Simulation summary

r2SCAN-D4//ωB97X-D3(BJ) gives the gas-phase ligand exchange RuCl4 + BH3 → RuHCl3 + BH2Cl (remark: not checked against measurements; a ground state's spin is unsure) a heat of reaction ΔH at 298 K of -72.9 kJ mol⁻¹.